Compound	System	Method	Remark	Result
hydroxylated m-HfO<sub>2</sub>(-111) with terminal and bridging OH coverages of 2.3 and 2.3 nm⁻²	C atom (bonded to 3 H and C; one of 6 alike) of intact adsorbed 2,2,6,6-tetramethyl-3,5-heptanedione (enol), adsorption density 0.57 nm⁻²	r2SCAN ΔSCF on r2SCAN+rVV10 geometries	not checked against measurements; at best metastable, as a reacted form is lower	core-level C 1s binding-energy shift (relative to C bonded to 3 H and C in gaseous Hthd, a mean over 6 such atoms) -0.25 eV; initial-state part of the C 1s shift (relative to C bonded to 3 H and C in gaseous Hthd, a mean over 6 such atoms) 0.69 eV; final-state (screening) part of the C 1s shift (relative to C bonded to 3 H and C in gaseous Hthd, a mean over 6 such atoms) -0.94 eV
SiO<sub>2</sub>(101) (α-cristobalite, OSiMe3: 2.4 nm⁻², OH: 2.4 nm⁻²)	C atom (in C5H5F3O2; bonded to 2 C and O) of reacted trifluoroacetylacetone (enol) (turned into C6H8F3O2 (with CH3 from the slab, on Si)), adsorption density 0.61 nm⁻²	r2SCAN ΔSCF on r2SCAN+rVV10 geometries	not checked against measurements; one of several forms of this termination; other products may be lower	core-level C 1s binding-energy shift (relative to C bonded to O and 2 C in gaseous Htfac, 1.31, 1.38 and 1.48 Å from its heavy neighbours) -2.30 eV; initial-state part of the C 1s shift (relative to C bonded to O and 2 C in gaseous Htfac, 1.31, 1.38 and 1.48 Å from its heavy neighbours) -1.62 eV; final-state (screening) part of the C 1s shift (relative to C bonded to O and 2 C in gaseous Htfac, 1.31, 1.38 and 1.48 Å from its heavy neighbours) -0.68 eV